* Pt3Ge2 (Cmcm), Sc substituting for Pt (10-fold site), 1 in 18: PBEsol energy of substitution -1.3 eV